Calculated properties

With r²SCAN+rVV10, we obtain for ZnAl$_{2}$SiP$_{4}$ in Pmn2$_{1}$ (remark: without LO-TO splitting) a highest optical phonon frequency at Γ of 487 1/cm.